{"compound": "Co₂AgBO₄", "space_group": "I4̄2m, tetragonal", "method": "DFT-PBEsol", "remark": "not the ground state; without LO-TO splitting", "top optical phonon [cm⁻¹]": 883}
{"compound": "PtNiO₃", "space_group": "R3̄, rhombohedral", "method": "CHGNet 0.3.0 (machine-learned potential)", "remark": "without LO-TO splitting", "top optical phonon [cm⁻¹]": 475}
{"compound": "Ga4AlN5", "space_group": "I-4m2", "method": "DFT (r2SCAN)", "remark": "without LO-TO splitting", "top optical phonon [cm⁻¹]": 783}
{"compound": "Pb₄Sr₂Te₅S", "space_group": "C2/m, monoclinic", "system": "in the unit cell of Sr₂Sn₄Te₅S", "method": "DFT (r2SCAN)", "remark": "without LO-TO splitting", "top optical phonon [cm⁻¹]": 211}
{"compound": "PdNiCo₄Y₆", "space_group": "I4/mmm, tetragonal", "system": "uniaxial ε_[100] = +2.4%, ε⊥ = 0", "method": "PET-OMat-S (machine-learned potential)", "remark": "without LO-TO splitting", "top optical phonon [cm⁻¹]": 190}
{"compound": "Sn₂Ge₇Si₃", "space_group": "P3m1, trigonal", "method": "PET-OMat-S (machine-learned potential)", "remark": "without LO-TO splitting", "top optical phonon [cm⁻¹]": 428}
{"compound": "AuAg₃Se₂", "space_group": "R32, rhombohedral", "system": "uniaxial ε_[112̄0] = +2%, ε⊥ = 0", "method": "DFT (r2SCAN)", "remark": "without LO-TO splitting", "top optical phonon [cm⁻¹]": 201}
{"compound": "K6Au2IBr3", "space_group": "C2", "method": "PET-MAD-S 1.6+D3(BJ) (machine-learned potential)", "remark": "without LO-TO splitting", "top optical phonon [cm⁻¹]": 142}
{"compound": "SnCdS2", "space_group": "P3m1", "system": "on the lattice of SnHgS2", "method": "hybrid DFT (HSE06)", "remark": "doubtful: it relaxed to a cell whose proportions differ from the given one's by over 8%; without LO-TO splitting", "top optical phonon [cm⁻¹]": 350}
{"compound": "Mg2Cu3As", "space_group": "R-3m", "method": "DFT-PBEsol", "remark": "without LO-TO splitting", "top optical phonon [cm⁻¹]": 292}
{"compound": "Hg₂Mg₂SeTe₃", "space_group": "P4̄m2, tetragonal", "method": "DFT-PBEsol", "remark": "without LO-TO splitting", "top optical phonon [cm⁻¹]": 280}
{"compound": "InZnAgSe₃", "space_group": "Cm, monoclinic", "method": "DFT (r2SCAN)", "remark": "without LO-TO splitting", "top optical phonon [cm⁻¹]": 229}
{"compound": "GaIn₃Se₄", "space_group": "R3m, rhombohedral", "system": "uniaxial strain ∥ [112̄0]: +0.8%", "method": "MACE-MPA-0+D3(BJ) (machine-learned potential)", "remark": "without LO-TO splitting", "top optical phonon [cm⁻¹]": 251}
{"compound": "Co₆TiZr₂Sc₃", "space_group": "Cmmm, orthorhombic", "method": "DFT (r2SCAN)", "remark": "doubtful; without LO-TO splitting", "top optical phonon [cm⁻¹]": 289}
{"compound": "CaRb₂Cl₂I₂", "space_group": "I4/mmm, tetragonal", "system": "at 3 GPa", "method": "DFT (r2SCAN)", "remark": "without LO-TO splitting", "top optical phonon [cm⁻¹]": 352}
{"compound": "PdNi3Ge2", "space_group": "P4mm", "method": "PET-OMat-S (machine-learned potential)", "remark": "without LO-TO splitting", "top optical phonon [cm⁻¹]": 296}
{"compound": "Hf₂CSi", "space_group": "P6₃/mmc, hexagonal", "method": "DFT-PBEsol", "remark": "without LO-TO splitting", "top optical phonon [cm⁻¹]": 596}
{"compound": "Al₂AgZr", "space_group": "P4/mmm, tetragonal", "method": "optB88-vdW", "remark": "without LO-TO splitting", "top optical phonon [cm⁻¹]": 288}
{"compound": "BaSn2Te3", "space_group": "C2/c", "method": "DFT (r2SCAN)", "remark": "without LO-TO splitting", "top optical phonon [cm⁻¹]": 151}
{"compound": "Ga₂AlAs₂Sb", "space_group": "P3m1, trigonal", "method": "DFT (r2SCAN)", "remark": "without LO-TO splitting", "top optical phonon [cm⁻¹]": 367}
{"compound": "HgMg4SSe4", "space_group": "R3m", "method": "hybrid DFT (HSE06)", "remark": "without LO-TO splitting", "top optical phonon [cm⁻¹]": 367}
{"compound": "L12 Pd₃Ti", "space_group": "Pm3̄m, cubic", "system": "-0.75% isotropic strain within the (111) plane", "method": "DFT (r2SCAN)", "remark": "without LO-TO splitting", "top optical phonon [cm⁻¹]": 226}
{"compound": "Al₃Cu₂", "space_group": "P3̄m1, trigonal", "system": "applied [112̄0]–[0001] shear of +1.2%", "method": "EAM (force field)", "remark": "without LO-TO splitting", "top optical phonon [cm⁻¹]": 404}
{"compound": "WMoO4", "space_group": "Cmmm", "method": "DFT-PBEsol", "remark": "without LO-TO splitting", "top optical phonon [cm⁻¹]": 734}